Computed values

crystal & case & theory & remark & q$_{stable}$ at E$_{F}$ = E$_{VBM}$ of orthorhombic Hf$_{0.5}$Zr$_{0.5}$O$_{2}$ [e] & favoured charge state with the Fermi level at the conduction band edge of orthorhombic Hf$_{0.5}$Zr$_{0.5}$O$_{2}$ [e] \\
\hline
O vacancy with added 2 H near the interface of orthorhombic Hf0.5Zr0.5O2(100) on amorphous SiO2 & 0.7 Å into the orthorhombic Hf0.5Zr0.5O2 from interface 1 & TASK & one site in one model; shallow levels aren't counted; the passivant doesn't stay bonded at the defect; its depth differs with its charge & 4 & 0.00 \\